Calculated properties

single-layer ZrNCl in contact with PdTe2 by r2SCAN+rVV10 => unrelaxed work of separation 0.214 J/m², spacing 3.538 Å, work function of the contact 4.788 eV, change of vacuum level on adding the sheet 0.017 eV
trigonal La2O3(0001) deposited on trigonal CaMg2Bi2(0001) by r2SCAN+rVV10 => work of separation 1.16 J/m², shortest distance across 1.99 Å, interface dipole -1.53 eV
PdCu/Ga2AsSb(110) metal-semiconductor junction by r2SCAN => interface energy -0.19 J/m²
cubic Cu(111)/tetragonal Cu2CdSiTe4(001) by r2SCAN+rVV10 with HSE06 band edges (remark: this method failed a lab check: a barrier's change between two metals on one substrate) => electron barrier 0.32 eV, hole barrier 0.82 eV
Cr3Si on Si(001), with segregated Li by r2SCAN => interface energy 1.60 J/m²
BaTiO3/BaSnO3, coherently strained to (001)-oriented Sr0.5Pb0.5Zr0.5Hf0.5O3 by a dielectric-dependent hybrid + spin-orbit coupling (remark: this method failed a lab check: barrier for electrons) => electron barrier from the first layer into the second -0.744 eV
monoclinic HfO2(10-1) deposited on orthorhombic BeSiN2(010) by r2SCAN+rVV10 => work of separation 2.34 J/m², shortest distance across 1.58 Å, interface dipole -1.49 eV
I-42d ZnGeAs2(110) on I-42d AgInS2(110) by r2SCAN+rVV10 (remark: not checked against measurements) => valence offset (film less substrate) 0.75 eV, conduction offset (film less substrate) 0.55 eV
Ag(001) on LaAlO3(11−20) (rhombohedral perovskite structure) by r2SCAN+rVV10 => spacing 2.02 Å
Cd3Hf on amorphous Al2O3 by r2SCAN (remark: a learned potential made the glass) => work function of the parted electrode 3.720 eV, unrelaxed work of separation 1.030 J/m²
cubic Al(100)/monoclinic La2Si2O7(100) by r2SCAN+rVV10 with HSE06 band edges (remark: this method failed a lab check: a barrier's change between two metals on one substrate) => electron barrier 4.32 eV, hole barrier 2.63 eV
CuZn(110) on B-ended AlB2(10−14) (aluminium diboride structure) by r2SCAN+rVV10 => work of separation 2.57 J/m², work of adhesion (at most twice the metal's surface energy) 2.57 J/m², contact angle 54 degrees, spacing 1.50 Å